Simulation summary

Q: What does r2SCAN+SOC give for the C3Nb2VW(11-20) surface (R3m) (7.7 Å film) (remark: doubtful: it includes the strain energy of another functional's geometry)?
A: The surface energy σ is 2.98 J m-2.

Task: estimate the DFT (r2SCAN) result for the AlCl5Y4(0 1 0) surface (C2/m) (5.6 Å film).
Answer: mean nearest-neighbour distance 2.737 angstrom, slab thickness d between the centres of the outermost atoms 4.171 angstrom and shortest interatomic contact 2.661 angstrom